ZrHfO4 in Pc, nearest-neighbor C_O–Al_Zr pair, atomically ordered alloy, global-minimum geometry for each charge state q by DD-r²SCAN (remark: the pair may not be bound; not checked against measurements) -> lowest principal value of the elastic dipole (positive if it expands the crystal) (charge -3, Fermi level at the valence band top) 1.0 eV, middle principal value of the elastic dipole (positive if it expands the crystal) (charge -3, Fermi level at the valence band top) 10.6 eV, highest principal value of the elastic dipole (positive if it expands the crystal) (charge -3, Fermi level at the valence band top) 21.1 eV
4H-SiC, N_i, in the most stable geometry along its diffusion pathway by r²SCAN (remark: a rival form or path lies close; the supercell may bias an open shell's anisotropy; not checked against measurements) -> lowest principal value of the elastic dipole (positive if it expands the crystal) (charge 0) 8.5 eV, middle principal value of the elastic dipole (positive if it expands the crystal) (charge 0) 8.8 eV, highest principal value of the elastic dipole (positive if it expands the crystal) (charge 0) 31.6 eV
hafnon (HfSiO4), Sn_i, in the most stable geometry along its diffusion pathway by GGA-PBEsol (remark: a rival form or path lies close; not checked against measurements) -> lowest principal value of the elastic dipole (positive if it expands the crystal) (charge +4, Fermi level at the valence band top) 18.6 eV, middle principal value of the elastic dipole (positive if it expands the crystal) (charge +4, Fermi level at the valence band top) 27.8 eV, highest principal value of the elastic dipole (positive if it expands the crystal) (charge +4, Fermi level at the valence band top) 34.8 eV
α-quartz SiO2, C_O, most favourable atomic arrangement for each defect charge by HSE (remark: the supercell may bias an open shell's anisotropy; not checked against measurements) -> lowest principal value of the elastic dipole (positive if it expands the crystal) (charge 0) -0.4 eV, middle principal value of the elastic dipole (positive if it expands the crystal) (charge 0) 1.3 eV, highest principal value of the elastic dipole (positive if it expands the crystal) (charge 0) 6.8 eV